Computed values

ordered AgI0.5Cl0.5 in P4/mmm by PET-OMat-S (machine-learned potential) (remark: doubtful: the cell and its end members may not have kept one structure) -> AgCl–AgI mixing energy (Fm-3m endmembers as reference) 16.64 meV per atom